Computed values

DFT (r2SCAN) gives In2GeTe in No. 122 a magnetic moment per atom of 0.00 Bohr magnetons per atom.
hybrid DFT (HSE06) predicts that In4Se3S in No. 160 has a computed minimum vertical gap between the valence and conduction bands of 1.26 eV.
harmonic phonons in HSE06 (with PBEsol+U's Born charges) predicts that Magnéli phase V5O9 has a per-axis RMS thermal displacement of V atoms at 298 K from HSE06 of 0.059 Å and an average vibrational frequency of V (HSE06) of 318 1/cm.
rev-vdW-DF2 gives GeSb3Te6 in No. 146 a magnetic moment per atom of 0.00 Bohr magnetons per atom.
Boltzmann equation in the hybrid HSE06 gives potassium triniobate in No. 14 (temperature: 300) a HSE06-BTE ⟨κl⟩ at room temperature of 2.08 W/m-K, a lowest principal lattice thermal conductivity (LTC) at room temperature from an HSE06 phonon BTE calculation of 1.23 W/m-K, an anisotropy factor κ_lat(max)/κ_lat(min) at room temperature from the BTE with the HSE06 hybrid functional of 2.48, a phonon ⟨Γ/ω⟩ at room temperature (HSE06, BTE) of 2.86 % and a κC/(κP + κC) at room temperature (phonon BTE, HSE06) of 32.75 %.
G0W0 from r2SCAN, with spin-orbit coupling where it matters, at 300 K predicts that Ag2CdGeS4 in No. 33 has a DOS mass of electrons mde from G0W0 quasiparticle bands of 0.17 m₀.
r2SCAN+rVV10 gives Al4Sb3P in No. 121 an enthalpy of formation of -0.33 eV per atom.
r2SCAN+rVV10 gives Sb3Te2S2 in C2/m a ρ of 5.52 g/cm³, an energy above the lowest-energy combination of other phases of 119 meV atom⁻¹, an E_coh per atom of 2.89 eV per atom and a density of states at the Fermi energy of 0.24 per eV per atom.
perturbation theory (r2SCAN) gives Ag2GeSe2S in Cmc21 an optical dielectric constant (AMSET input) of 8.6.
r2SCAN's bands fitted to HSE06's (with spin-orbit coupling) predicts that Mg3ZnO4 in No. 221 has an Eg used (HSE06+SOC) of 4.25 eV.
DFT (r2SCAN) predicts that CuGa2AsTe2 in No. 119 has an ε_elec from r2SCAN of 12.34.
DFT (PBEsol) gives FeSiB in C2/m a highest spin polarisation of the phonon-limited conductivity along any direction of 0.00 %, a magnitude of the mean phonon-limited current spin polarization of 0.00 % and a ρel-ph (T = 300 K, lowest-resistivity direction) of 37.88 uOhm cm.